Simulation summary

- IrSi thermal ALD (IrCl₃ → SiH₄ → H₂ pulse sequence) on IrSi(011) (Si-terminated, b < a < c), doses: 10 Pa for 2 s then 100 Pa for 10 s then 100 Pa for 10 s, with 5 s purges: a mean-field microkinetic model on rev-vdW-DF2 (worse than guessing on published processes) (remark: this model missed its lab check; growth from the precursor alone may be false; some by-products' volatility is assumed; saturation is unsure, as dense layers rebuild the surface; self-limited growth, off the film's composition; growth may be false, as a reactant would probably just condense) net Ir growth per cycle (100 °C) 4.0 atoms/nm², net Si growth per cycle (100 °C) 0.00 atoms/nm²
- thermal ALD-Ir on Ir(111) (precursor: Ir(MeCp)(chd), reactant: HCHO), doses: 10 Pa for 2 s then 100 Pa for 10 s, with 5 s purges, chd: 1,3-cyclohexadiene: a mean-field microkinetic model on RPBE//rev-vdW-DF2 (worse than guessing on published processes) (remark: this model missed its lab check; the model has no sink for the precursor's carbon, so any that stays limits growth; no growth of Ir; that may be false, as this functional puts deposition too far uphill) net Ir growth per cycle (100 °C) 0.00 atoms/nm², net Ir growth per cycle (200 °C) 0.00 atoms/nm², net Ir growth per cycle (300 °C) 0.00 atoms/nm², net Ir growth per cycle (400 °C) 0.00 atoms/nm²